Compound & System & Method & Remark & Defect formation energy of the additional O, from O2 at 0 K, without corrections [eV] \\
\hline
shorted FeCAP made of (001)-oriented Pca21 Hf0.5Zr0.5O2 and Mo(110) electrodes & 8 cation planes thick, ordered alloy, bcc Mo strained to fit the film, abrupt single-domain model, polarization counted from cubic fluorite, polarized from bottom to top, with one added O atom between cation planes 2 and 3 from the bottom, one per 79 Å², neutral cell & PBEsol on r²SCAN+rVV10 geometries & not checked against measurements & 1.22 \\
ferroelectric o-phase (Pca21) Hf0.5Zr0.5O2 (001) layer between two grounded Ti-terminated TiN (111) contacts & 8 cation planes thick, ordered alloy, rock-salt TiN strained to fit the film, abrupt single-domain model, polarization counted from cubic fluorite, polarized from bottom to top, with one added O atom between cation planes 1 and 2 from the bottom, one per 79 Å², neutral cell & spin-polarized r²SCAN+rVV10 on geometries relaxed without spin & not checked against measurements; the film became distorted at an interface & -2.69 \\